| crystal | space group | system | theory | cell volume per atom [Å3/atom] |
|---|---|---|---|---|
| Cu2ScAlSe4 | No. 121 | +1% isotropic strain within the (001) plane | DFT-HSE06 | 23.3 |
| Ga6PNSb4 | No. 21 | - | DFT (LDA) | 23.0 |
| ZrTi2Ru | No. 99 | - | PET-OMAD-S (machine-learned potential) | 16.7 |
| ZrWO4 | No. 65 | - | DFT-r2SCAN | 12.1 |